Simulation summary

[DFT (r2SCAN)] amorphous InGaZnO4 of low density (5.53 g/cm³), In atom (with a share of the trapped electrons; neighbours O at 2.09, 2.15, 2.22 and 2.28 Å; nearest metal In at 2.68 Å; 4.54 Å from the defect) at an O vacancy holding one H (charge -1; as H on metal; the missing O was bonded to 1 In, 1 Ga and 1 Zn; nearest metals Ga at 1.8 Å, Zn at 1.9 Å, In at 2.6 Å, Ga at 2.8 Å and Ga at 3.4 Å) (remark: not checked against measurements; a learned potential made the glass; metals trap two of the electrons, and in HSE06 such forms are almost never as stable as charge +1; without the cell's charged background, about 0.2 eV higher per unit of positive charge; with the core hole its sign may differ): initial-state In 1s binding-energy shift (relative to its element's mean in the defect-free film) = 0.26 eV, initial-state In 1s binding-energy shift (relative to the same atom without the defect) = -0.07 eV